Computed values

compound & symmetry & case & functional & phonon-limited resistivity at 300 K [μΩ cm] \\
\hline
La2Mg3Ba & P4/mmm, tetragonal & - & GGA-PBEsol & 75.6 \\
Ag2LaSrP2 & P-3m1, trigonal & - & GGA-PBEsol & 58.2 \\
CuRhIr2 & I-4m2, tetragonal & at the lattice parameters of Ir2RhPt & GGA-PBEsol & 15.6 \\
Al3CuNiLiY3 & P-6, hexagonal & - & r²SCAN & 48.3 \\